First-principles data

- ThGeO4 (I41/amd), holes: r²SCAN + spin-orbit coupling maximum S²σ/τ at 300 K 51 ×10¹⁰ W/(m K² s), maximum S²σ/τ at 600 K 77 ×10¹⁰ W/(m K² s), maximum S²σ/τ at 900 K 83 ×10¹⁰ W/(m K² s)
- SrCa₄Te₅ (#139): r²SCAN+rVV10 and r²SCAN hole–LO-phonon Fröhlich coupling αh 1.33, h⁺ polaron binding energy 35 meV, polaron-renormalised hole mass 0.67 m_e, average LO phonon energy 26 meV
- HgZnS2 (Pmn21): r2SCAN (remark: signs depend on the cell's orientation) lattice-mediated part of the Pockels coefficient r51 -6.23 pm/V, lattice-mediated part of the Pockels coefficient r13 -4.26 pm/V, lattice-mediated part of the Pockels coefficient r23 3.19 pm/V, lattice-mediated part of the Pockels coefficient r42 1.84 pm/V, lattice-mediated part of the Pockels coefficient r33 -0.03 pm/V
- KNdW2O8 (C2/m), at 300 K: r2SCAN median mean free path (MFP) of heat-conducting phonons 29 nm, κ-weighted median phonon speed 2.4 km/s, thermal-conductivity-weighted median phonon lifetime 9.6 ps